According to r2SCAN+rVV10, the band of the bend of GeH bonded to three Si (2 modes per cell) at the reacting site before the step Cl* + H* → HCl(g) (at neighbouring atoms of two dimers in one row (Si-Cl and Ge-H)) on otherwise clean Si(001)-2×1 (2.4 nm² cell) (remark: not checked against measurements; this method's intensities are noisy on Si and Ge, and weak ones by twofold or more) has a surface-normal component of the infrared intensity per cell of 0.1 km/mol.

According to GGA-PBEsol, the band of the scissor of CH2 bonded to C and N (mixed with the antisymmetric deformation of CH3 bonded to N; the higher in wavenumber of 2 such; one mode per cell) at the reacting site before the step O-H* + O-Hf(NEtMe)3* → (O)2Hf(NEtMe)2* + HNEtMe (earlier: Hf(NEtMe)4 binds at O-H and loses NEtMe as HNEtMe) on a-SiO₂ surface at a coverage of 4.1 OH/nm² (cell area 1.5 nm²) (remark: not checked against measurements; one small patch, and a learned potential made the glass) has a surface-normal component of the infrared intensity per cell of 0.9 km/mol.